Simulation summary

S on O's site next to a vacancy of O in α-quartz SiO2 (P3221) (charge +1, spin 1/2, about C1 symmetry, nucleus: S with 2 Si at 2.10 Å, part of the defect, 2.1 Å from the atom with the most spin) was studied in r2SCAN on HSE06 geometries (remark: this charge is never the stable one; the sign means little, as η is near 1), where its quadrupole coupling eQVzz/h of ³³S equals 21.0 MHz.